Simulation summary

| compound | symmetry | case | functional | remark | result |
|---|---|---|---|---|---|
| Ga2Al2N3As | Cmm2 | - | PET-OMat-S (machine-learned potential) | - | volume 13.8 Å³/atom |
| Ba2La4SO7 | R3m, #160 | (0001) plane strained biaxially by +1.5% | HSE | - | volume 21.9 Å³/atom |
| LaBi2Sb | C2/m | - | GGA-PBEsol | - | theoretical band gap 0.00 eV |
| CdMg2SeTe2 | I-4m2, #119 | - | r²SCAN | - | formation energy -1.01 eV/atom |
| Mg2STe | I-42d, #122 | - | r²SCAN | - | theoretical band gap 3.12 eV |
| Ag3Ga2 | P-3m1, #164 | - | r²SCAN | - | lowest optical phonon at the zone centre (negative if imaginary) 61.81 cm⁻¹ |
| Rb2I2BrCl | Cm, #8 | superlattice with 1/1 periodicity | HSE | - | theoretical band gap 2.93 eV |
| ScCu5 | F-43m, #216 | - | r²SCAN+SOC | - | density of states within about 0.2 eV of the Fermi level 0.586 states/eV per atom |
| Ba2SnPbO6 | C2/m, #12 | +2% strain along [100], no Poisson relaxation | HSE | without LO-TO splitting | highest zone-center phonon frequency 693 cm-1 |
| NiMgGa | Amm2, #38 | - | HSE12s | doubtful: the k-mesh, or the interpolation on it, may be too coarse | density of states within about 0.2 eV of the Fermi level 0.347 states/eV per atom |
| NbRu2Al | Fm-3m | +1% biaxial strain in the (001) plane | PET-OMat-S (machine-learned potential) | - | energy relative to the unstrained cell 3.724 meV/atom; mean in-plane stress, positive in tension 4.013 GPa |
| GaAl5P5As | Cm | at 1 GPa | r²SCAN | without LO-TO splitting | highest zone-center phonon frequency 454 cm-1 |
| In2AlPAs2 | P3m1, #156 | - | GGA-PBEsol | - | bulk modulus 64 GPa |
| YHfCu4Al2 | P-6m2, #187 | - | r²SCAN | - | phonon-limited resistivity at 300 K 19.7 μΩ cm |
| Fe2Co | I4/mmm, #139 | P = 4 GPa | r²SCAN+rVV10 | - | net magnetic moment 2.46 μB/atom |
| tetragonal Sr2CaWO6 | - | - | GGA-PBEsol | - | highest zone-centre vibration of the computed cell 822.9 cm⁻¹ |